Calculated properties

Compound & Functional & Average linear CTE at room temperature from full quasi-harmonic PBEsol calculations [ppm/K] & Fraction of the positive contribution to thermal expansion canceled by modes with negative Grüneisen parameters at room temperature (PBEsol) [%] \\
\hline
orthorhombic Mo2NiB2 & DFT-PBEsol & 6.0 & 0.0 \\